{"formula": "monoclinic ordered Ga0.4Al0.6As0.2Sb0.8", "sg": "#8", "case": "neutral Ga self-interstitial, supercell of 30 atoms", "xc": "PBEsol", "remark": "doubtful: the moment doesn't fit the electron count, so bands are partly filled on this k-mesh", "total spin moment ms of the cell [μ_B]": 0.546, "highest spin magnetic moment among all atomic sites [μ_B]": 0.020}
{"formula": "tetragonal ZrO2", "sg": "#137", "case": "(100) surface plane, film 10.8 angstroms in thickness", "experiment": "ZrO2 (tetragonal, P42/nmc): mean surface energy 0.9 J/m² (nanostructure, surface enthalpy, nanocrystalline samples, area from XRD crystallite size, oxide melt solution calorimetry)", "xc": "PBEsol", "specific surface energy [J m⁻²]": 1.17}